crystal & symmetry & system & method & strain energy [meV/atom] & uniaxial normal stress (compression negative) [GPa] \\
\hline
ordered Ac₂Se₁.₅S₀.₅Te & Cm, monoclinic & +0.5% strain applied along the [010] axis & r2SCAN meta-GGA & 0.112 & 0.206 \\